Calculated properties

crystal & symmetry & system & theory & remark & result & observed \\
\hline
nickel silver zinc antimonide Ni11AgZnSb3 & P4mm, no. 99 & - & r²SCAN & - & density of states within about 0.4 eV of the Fermi level 0.748 states/eV per atom & - \\
ZrAuAl2 & - & (001) film, about 13 Å thick (on the ordered crystal's own axes) & HSE06 & - & theoretical band gap 0.0 eV & - \\
lautite (CuAsS) & - & (110) face, slab thickness = 7.1 Å & HSE06 & doubtful & electron affinity 4.9 eV & - \\
Ni-Au-In-Bi compound Ni6AuIn4Bi & P-6m2, no. 187 & tin incorporated on the indium sublattice (site 2 of 3), sublattice concentration 1/12 & HSE06 & - & substitution energy -0.1 eV & - \\
hafnium titanium nitride HfTi5N5 & P-1, no. 2 & carbon incorporated on the nitrogen sublattice (site 1 of 3), sublattice concentration 1/15 & PBEsol & doubtful: two programs disagree under PBEsol & substitution energy 1.9 eV & - \\
Y2VAsO8 (100) & I-4m2, no. 119 & slab thickness = 3.5 Å & rSCAN & - & theoretical band gap 4.0 eV & - \\
Pd-Cu-Zn-Al compound PdCuZnAl & P4mm, no. 99 & - & HSE06 & doubtful: it includes the strain energy of another functional's geometry & formation energy -0.5 eV per atom & - \\
GeSe2 (germanium diselenide) & Fdd2, no. 43 & beryllium incorporated on the germanium sublattice (site 2 of 2), sublattice concentration 1/12 & HSE06 & - & theoretical widest gap near the Fermi level 2.196 eV; theoretical gap between filled and empty levels 2.196 eV & undoped GeSe2 (amorphous): optical gap 2.2 eV (optical absorption) \\